Simulation summary

According to r²SCAN, SrPtZn2 in R-3m has an atomic volume of 20.1 Å³/atom.
At the r2SCAN+U level, Co2F7 in C2221 shows an E_f of -1.85 eV atom⁻¹.